{"compound": "RuIr2NiAl4", "space_group": "P4mm", "system": "(110) surface, 10.5 Å film", "method": "BLYP", "remark": "doubtful: it includes the strain energy of another functional's geometry", "surface energy γ [J m-2]": 1.4}